r²SCAN run on Rh2 Ta1 Ti3 (P4/mmm, No. 123) finished: unscreened plasma energy of free electrons = 4.33 eV, least unscreened plasma energy over polarisations = 2.37 eV, lowest plasmon = 12.48 eV, plasmonic quality −ε1/ε2 at 633 nm = 0.05, sunlight absorbed by an opaque piece = 39 %, daylight through a 10 nm film = 25 %
r²SCAN run on Rh7 Sr3 Zn2 (R-3m, No. 166) finished: unscreened plasma energy of free electrons = 3.11 eV, least unscreened plasma energy over polarisations = 1.85 eV, lowest plasmon = 21.69 eV, plasmonic quality −ε1/ε2 at 633 nm = 0.52, sunlight absorbed by an opaque piece = 33 %, daylight through a 10 nm film = 22 %
r²SCAN run on Ca1 Sn9 Sr2 (P4/mmm, No. 123) finished: unscreened plasma energy of free electrons = 4.71 eV, lowest plasmon = 12.96 eV, plasmonic quality −ε1/ε2 at 633 nm = 1.6, sunlight absorbed by an opaque piece = 18 %, daylight through a 10 nm film = 19 %, width of hyperbolic range = 0.00 eV
r²SCAN run on Co4 Ga1 S8 (F-43m, No. 216) finished: unscreened plasma energy of free electrons = 1.10 eV, lowest plasmon = 21.42 eV, sunlight absorbed by an opaque piece = 62 %, daylight through a 10 nm film = 32 %, mean interband ε2 from 800 to 2500 nm = 6.7
r²SCAN run on In6 Mg1 Sc1 (P4/mmm, No. 123) finished: unscreened plasma energy of free electrons = 6.53 eV, least unscreened plasma energy over polarisations = 6.45 eV, lowest plasmon = 11.79 eV, plasmonic quality −ε1/ε2 at 633 nm = 1.0, sunlight absorbed by an opaque piece = 21 %, daylight through a 10 nm film = 16 %
r²SCAN run on Mg5 Zr3 (P4/mmm, No. 123) finished: unscreened plasma energy of free electrons = 3.73 eV, least unscreened plasma energy over polarisations = 2.70 eV, lowest plasmon = 13.16 eV, plasmonic quality −ε1/ε2 at 633 nm = 1.3, sunlight absorbed by an opaque piece = 24 %, daylight through a 10 nm film = 19 %
r²SCAN run on Ni2 W1 Zn1 (P4/mmm, No. 123) finished: unscreened plasma energy of free electrons = 5.61 eV, least unscreened plasma energy over polarisations = 4.58 eV, lowest plasmon = 15.82 eV, plasmonic quality −ε1/ε2 at 633 nm = 0.25, sunlight absorbed by an opaque piece = 38 %, daylight through a 10 nm film = 24 %
r²SCAN run on Mg14 Sc1 Zn1 (P4/mmm, No. 123) finished: unscreened plasma energy of free electrons = 4.17 eV, least unscreened plasma energy over polarisations = 3.93 eV, lowest plasmon = 11.15 eV, plasmonic quality −ε1/ε2 at 633 nm = 1.9, sunlight absorbed by an opaque piece = 16 %, daylight through a 10 nm film = 22 %
r²SCAN run on Ir3 Mg2 Ni1 Si4 (P-4m2, No. 115) finished: unscreened plasma energy of free electrons = 3.96 eV, least unscreened plasma energy over polarisations = 2.79 eV, lowest plasmon = 19.70 eV, plasmonic quality −ε1/ε2 at 633 nm = 0.15, sunlight absorbed by an opaque piece = 37 %, daylight through a 10 nm film = 22 %
r²SCAN run on Nb2 Pd9 Y1 (I4/mmm, No. 139) finished: unscreened plasma energy of free electrons = 3.70 eV, least unscreened plasma energy over polarisations = 2.80 eV, lowest plasmon = 9.56 eV, sunlight absorbed by an opaque piece = 44 %, daylight through a 10 nm film = 14 %, width of hyperbolic range = 0.00 eV
r²SCAN run on Ge3 Ni5 Sr1 (Cmcm, No. 63) finished: unscreened plasma energy of free electrons = 2.88 eV, least unscreened plasma energy over polarisations = 2.58 eV, lowest plasmon = 15.94 eV, plasmonic quality −ε1/ε2 at 633 nm = 0.38, sunlight absorbed by an opaque piece = 40 %, daylight through a 10 nm film = 30 %
r²SCAN run on Al3 La2 Pd1 (R-3m, No. 166) finished: unscreened plasma energy of free electrons = 4.32 eV, least unscreened plasma energy over polarisations = 4.15 eV, lowest plasmon = 12.89 eV, plasmonic quality −ε1/ε2 at 633 nm = 0.27, sunlight absorbed by an opaque piece = 36 %, daylight through a 10 nm film = 20 %
r²SCAN run on Ag5 Ca2 Zn2 (P4/mmm, No. 123) finished: unscreened plasma energy of free electrons = 6.02 eV, least unscreened plasma energy over polarisations = 4.80 eV, lowest plasmon = 8.72 eV, plasmonic quality −ε1/ε2 at 633 nm = 2.1, sunlight absorbed by an opaque piece = 18 %, daylight through a 10 nm film = 40 %
r²SCAN run on La2NiCu3Si4 (P-4m2) finished: unscreened plasma energy of free electrons = 4.87 eV, least unscreened plasma energy over polarisations = 4.74 eV, lowest plasmon = 15.10 eV, sunlight absorbed by an opaque piece = 47 %, daylight through a 10 nm film = 32 %, width of hyperbolic range = 0.00 eV
r²SCAN run on Ga1 In6 Mg2 (C2/m, No. 12) finished: unscreened plasma energy of free electrons = 7.59 eV, least unscreened plasma energy over polarisations = 7.24 eV, lowest plasmon = 11.52 eV, plasmonic quality −ε1/ε2 at 633 nm = 2.5, sunlight absorbed by an opaque piece = 11 %, daylight through a 10 nm film = 13 %
r²SCAN run on Al1 Cu1 La1 Ni1 (R3m, No. 160) finished: unscreened plasma energy of free electrons = 4.63 eV, least unscreened plasma energy over polarisations = 3.21 eV, lowest plasmon = 12.67 eV, plasmonic quality −ε1/ε2 at 633 nm = 0.41, sunlight absorbed by an opaque piece = 39 %, daylight through a 10 nm film = 33 %
r²SCAN run on Hf1 In1 Ru2 (P4/mmm, No. 123) finished: unscreened plasma energy of free electrons = 4.44 eV, least unscreened plasma energy over polarisations = 3.71 eV, lowest plasmon = 13.16 eV, sunlight absorbed by an opaque piece = 51 %, daylight through a 10 nm film = 23 %, width of hyperbolic range = 0.00 eV
r²SCAN run on VRhIrGa (I-4m2) finished: unscreened plasma energy of free electrons = 3.73 eV, least unscreened plasma energy over polarisations = 2.57 eV, lowest plasmon = 13.81 eV, sunlight absorbed by an opaque piece = 42 %, daylight through a 10 nm film = 12 %, width of hyperbolic range = 0.00 eV
r²SCAN run on Mn1 Ni1 Pt1 V1 (Pmmm, No. 47) finished: unscreened plasma energy of free electrons = 3.86 eV, least unscreened plasma energy over polarisations = 3.60 eV, lowest plasmon = 11.59 eV, sunlight absorbed by an opaque piece = 40 %, daylight through a 10 nm film = 9 %, width of hyperbolic range = 0.00 eV
r²SCAN run on B7 Mo3 Y1 (Pnma, No. 62) finished: unscreened plasma energy of free electrons = 2.85 eV, least unscreened plasma energy over polarisations = 2.33 eV, lowest plasmon = 22.07 eV, sunlight absorbed by an opaque piece = 45 %, daylight through a 10 nm film = 21 %, width of hyperbolic range = 0.00 eV
r²SCAN run on Au1 Ir5 Zn6 (Immm, No. 71) finished: unscreened plasma energy of free electrons = 5.61 eV, least unscreened plasma energy over polarisations = 5.05 eV, lowest plasmon = 19.75 eV, plasmonic quality −ε1/ε2 at 633 nm = 0.08, sunlight absorbed by an opaque piece = 37 %, daylight through a 10 nm film = 26 %
r²SCAN run on Al3 La3 Zn8 (Immm, No. 71) finished: unscreened plasma energy of free electrons = 3.39 eV, least unscreened plasma energy over polarisations = 2.75 eV, lowest plasmon = 13.00 eV, plasmonic quality −ε1/ε2 at 633 nm = 0.26, sunlight absorbed by an opaque piece = 36 %, daylight through a 10 nm film = 19 %
r²SCAN run on Cu1 N1 Ti2 V1 (P4/mmm, No. 123) finished: unscreened plasma energy of free electrons = 2.80 eV, lowest plasmon = 14.39 eV, sunlight absorbed by an opaque piece = 45 %, daylight through a 10 nm film = 19 %, width of hyperbolic range = 0.00 eV, mean interband ε2 from 800 to 2500 nm = 29
r²SCAN run on Ba1 Ga2 Pd2 Y1 (P-3m1, No. 164) finished: unscreened plasma energy of free electrons = 4.35 eV, least unscreened plasma energy over polarisations = 2.32 eV, lowest plasmon = 11.55 eV, plasmonic quality −ε1/ε2 at 633 nm = 0.51, sunlight absorbed by an opaque piece = 37 %, daylight through a 10 nm film = 43 %